{"compound": "K2AcPuO6", "space_group": "P21/c", "method": "r²SCAN", "electron effective mass m* [m_e]": 20.00}
{"compound": "C₄H₄Ag₂O₄S", "space_group": "P2₁/c", "method": "r2SCAN+rVV10", "calculated E_gap [eV]": 2.75}
{"compound": "Fe13 Zn3", "space_group": "Amm2", "method": "r²SCAN", "Fe 3d electron count per atom (filled states)": 6.8, "barycentre of the filled part of the Fe 3d band referenced to the Fermi energy [eV]": -2.50, "Zn 3d electron count per atom (filled states)": 9.9, "barycentre of the filled part of the Zn 3d band referenced to the Fermi energy [eV]": -7.55}
{"compound": "Pt3Sb", "space_group": "Cmmm", "method": "r²SCAN", "imaginary part of the dielectric constant due to interband transitions at 3 eV": 19, "imaginary part of the dielectric constant due to interband transitions at 5 eV": 11}
{"compound": "Gd3 Na1 O14 Sb2 Ti2", "space_group": "C2/m", "method": "r²SCAN", "cell volume per atom [Å³/atom]": 12.3}
{"compound": "Ag1 Ba2 Ga1 Zn6", "space_group": "C2/m", "method": "r²SCAN", "L* value": 81, "CIELAB a*": 1, "b* value": 1, "CIELAB chroma C*": 2}
{"compound": "Cu1 Pt6 Zn3", "space_group": "P2₁/m", "method": "r²SCAN", "N_5d(EF) of Pt in states/(eV·Pt atom)": 0.66, "N_3d(EF) of Cu in states/(eV·Cu atom)": 0.28, "N_3d(EF) of Zn in states/(eV·Zn atom)": 0.009}
{"compound": "Ta4AlC2As", "space_group": "P-6m2", "method": "r²SCAN", "N_5d(EF) of Ta in states/(eV·Ta atom)": 0.50, "N_3p(EF) of Al in states/(eV·Al atom)": 0.14, "N_2p(EF) of C in states/(eV·C atom)": 0.077, "N_4s(EF) of As in states/(eV·As atom)": 0.034, "N_4p(EF) of As in states/(eV·As atom)": 0.11}
{"compound": "Ba1 Ca1 Ga2 Mg2", "space_group": "P-3m1", "method": "r²SCAN", "average Bader volume per Ba atom [Å^3]": 33.0, "average Bader volume per Ca atom [Å^3]": 15.2, "average Bader volume per Mg atom [Å^3]": 12.1, "average Bader volume per Ga atom [Å^3]": 48.2}
{"compound": "Mn1 O9 V3", "space_group": "C2/c", "method": "r2SCAN+U", "c-axis hole effective mass [m_e]": 1.7, "b-axis hole mass mh,b [m_e]": 3.5}
{"compound": "Tl4Si5O12", "space_group": "C2/c", "method": "r2SCAN shifted to the HSE06 gap", "refractive index in the long-wavelength limit": 1.83, "high-frequency dielectric constant": 3.34, "RI at 589 nm": 1.88, "birefringence in the long-wavelength limit": 0.018, "birefringence Δn at 589 nm": 0.023, "Vd": 23}
{"compound": "β-chromium(II) pyrophosphate", "method": "r2SCAN+U", "Néel temperature [K]": 25, "mean-field critical temperature [K]": 45, "asymptotic Curie temperature [K]": -15, "magnon bandwidth [meV]": 6.9, "maximum magnon velocity [km/s]": 2.2, "lowest magnon velocity [km/s]": 0.93}
{"compound": "Ir5 Mo1 Ta4", "space_group": "P4/mmm", "system": "193Ir Mössbauer parameters", "method": "r²SCAN", "mean IS (vs. metallic Ir) [mm/s]": 0.92}
{"compound": "Br4 Cs1 I1 K2", "space_group": "C2/c", "method": "r2SCAN+rVV10", "E_hull [meV per atom]": 109, "cohesive energy [eV/atom]": 2.70, "density ρ [g cm⁻³]": 3.31, "SOC-corrected formation energy [eV/atom]": -1.449}
{"compound": "Ba2 Ca1 Pd9", "space_group": "R-3m", "method": "r²SCAN", "resistivity–mean free path product along the worst axis [×10⁻¹⁶ Ω m²]": 33.1, "current spin polarization [%]": -1}
{"compound": "Ni2 Pd1 Se2", "space_group": "I4/mmm", "method": "r²SCAN", "formation energy from the elements [eV/atom]": -0.28}
{"compound": "Co1 Y6 Zn5", "space_group": "Immm", "method": "r²SCAN", "elastic constant C44 [GPa]": 49.3, "elastic constant C55 [GPa]": 27.5, "elastic constant C66 [GPa]": 49.2}
{"compound": "I7 K1 Y2", "space_group": "Cmmm", "method": "r2SCAN+rVV10", "calculated smallest direct gap [eV]": 2.24, "calculated electronic band gap Eg with SOC included [eV]": 2.06}
{"compound": "Al5 Mg1 Pt1", "space_group": "P4/mmm", "method": "r²SCAN", "cell volume per atom [Å³/atom]": 17.2}
{"compound": "Li2 O6 Pd1 Te1", "space_group": "R3", "method": "r²SCAN", "electron effective mass m* [m_e]": 4.60}
{"compound": "Al1 Tm1 Zn1", "space_group": "P6₃/mmc", "method": "r²SCAN", "bare Drude plasma energy [eV]": 4.98, "minimum Drude plasma frequency over polarization directions [eV]": 4.81, "position of the lowest plasmon resonance [eV]": 14.22, "localised surface plasmon Q factor (−ε1/ε2) for 633 nm light": 0.44, "solar absorptance of an opaque sample [%]": 43, "visible light transmittance of a 10 nm film [%]": 43}
{"compound": "Ag4 Au3 Pd2", "space_group": "C2/m", "method": "r²SCAN", "reflectivity (450 nm) [%]": 51, "reflectivity (550 nm) [%]": 56, "reflectivity (633 nm) [%]": 62, "reflectivity (650 nm) [%]": 63}
{"compound": "In1 Mn4 N2 Zn1", "space_group": "P-6m2", "method": "r²SCAN", "cell volume per atom [Å³/atom]": 13.3}
{"compound": "Co1 Ni1 O6 Y2", "space_group": "R-3", "method": "r2SCAN+U", "shear modulus G [GPa]": 59.1, "Young's modulus (Y) [GPa]": 160, "lateral contraction ratio ν": 0.35, "density ρ [g cm⁻³]": 6.13, "bulk modulus −V(∂P/∂V) [GPa]": 179, "universal elastic anisotropy index": 2.0}
{"compound": "B2 Co1 Fe2", "space_group": "P4/mbm", "method": "r²SCAN", "Drude plasma energy ħΩ_p [eV]": 4.59, "rms electron group velocity at EF [×10⁵ m/s]": 3.64, "ρλ [×10⁻¹⁶ Ω m²]": 10.6, "smallest intraband plasma frequency [eV]": 4.17, "largest intraband plasma frequency [eV]": 5.34, "ρλ along the most favorable axis [×10⁻¹⁶ Ω m²]": 7.98}
{"compound": "Ag1 Ca3 In12", "space_group": "P4/mmm", "method": "r²SCAN", "reflectivity (450 nm) [%]": 81, "reflectivity (550 nm) [%]": 83, "reflectivity (633 nm) [%]": 83, "reflectivity (650 nm) [%]": 83}
{"compound": "KAuI3", "space_group": "P21/c", "method": "r2SCAN+rVV10", "shear modulus G [GPa]": 6.4, "Young's modulus (Y) [GPa]": 16.6, "lateral contraction ratio ν": 0.30, "density ρ [g cm⁻³]": 5.43, "bulk modulus −V(∂P/∂V) [GPa]": 14.1, "universal elastic anisotropy index": 1.9}
{"compound": "Au1 C2 Cr4 Ga1", "space_group": "P-6m2", "method": "r²SCAN", "Drude plasma energy ħΩ_p [eV]": 2.18, "rms electron group velocity at EF [×10⁵ m/s]": 2.31, "ρλ [×10⁻¹⁶ Ω m²]": 26.8, "smallest intraband plasma frequency [eV]": 1.18, "largest intraband plasma frequency [eV]": 2.54, "ρλ along the most favorable axis [×10⁻¹⁶ Ω m²]": 19.8}
{"compound": "Au2 Mg3 Zn3", "space_group": "Cmcm", "method": "r²SCAN", "calculated electronic band gap Eg with SOC included [eV]": 0.00}
{"compound": "Hf4ZrCu", "space_group": "P4/mmm", "method": "r²SCAN", "average Bader volume per Hf atom [Å^3]": 20.4, "average Bader volume per Zr atom [Å^3]": 22.4, "average Bader volume per Cu atom [Å^3]": 18.9}
{"compound": "Ac2 O6 Ru1", "space_group": "P2₁/c", "method": "r²SCAN", "O 2p electron count per atom (filled states)": 4.7, "centroid of the occupied O 2p PDOS (E_VBM = 0) [eV]": -2.55}
{"compound": "o-CsCu₅S₃", "method": "r²SCAN", "B/G": 2.50, "longitudinal wave velocity [km/s]": 3.42, "transverse speed of sound [km/s]": 1.75, "average speed of sound [km/s]": 1.96, "Debye characteristic temperature [K]": 220, "minimal lattice thermal conductivity (k_min) [W/(m K)]": 0.55}